Computed values

We ran r²SCAN on an In-for-Au substitution (InAu) (site 2 of 2) in Sr5Au2Ag (Fmmm) (site fraction 1/8) and found that its density of states within about 0.4 eV of the Fermi level is 0.692 states/eV per atom.
We ran MS-B86bl on the neutral Pd vacancy (VPd) (site 1 of 2) in Pd2SnTe3Se3 (Cm) (supercell size: 27 atoms) and found that its density of states within about 0.4 eV of the Fermi level is 0.458 states/eV per atom.
When TaCo2Ga (Fm-3m) is calculated with PBEsol, the density of states within about 0.4 eV of the Fermi level is 0.565 states/eV per atom, the spin polarisation near the Fermi level is -5.57 %, the largest spin moment on one atom is 0.945 μB, the magnetocrystalline anisotropy (positive for an easy axis) is 0.000 meV/atom, the magnetocrystalline anisotropy per volume (positive for an easy axis) is 0.000 MJ/m³ and the orbital moment of the most magnetic element is 0.055 μB.
When a Te-for-Br substitution (TeBr) in SrCoO2Br (Cmcm) (site fraction 1/6) is calculated with r²SCAN+rVV10, the density of states within about 0.4 eV of the Fermi level is 0.124 states/eV per atom, the spin polarisation near the Fermi level is -39.51 %, the net spin moment of the cell is 11 μB and the largest spin moment on one atom is 1.759 μB.
We ran r²SCAN+SOC on a neutral Mg vacancy (site 1 of 3) in Mg2ZrPt3 (P-3m1) (36-atom cell) and found that its density of states within about 0.4 eV of the Fermi level is 0.484 states/eV per atom.
When Sn3Ge8Si (Pmm2) is calculated with PBEsol, the density of states within about 0.4 eV of the Fermi level is 0.091 states/eV per atom.
When a Hf-for-La substitution (HfLa) in LaScGa2 (P4/mmm) (site fraction 1/8) is calculated with PBEsol, the density of states within about 0.4 eV of the Fermi level is 0.621 states/eV per atom.
We ran PBEsol on the neutral Nb vacancy (VNb) (site 1 of 4) in Hf2Nb4CN5 (P3m1) (supercell size: 48 atoms) and found that its density of states within about 0.4 eV of the Fermi level is 0.289 states/eV per atom.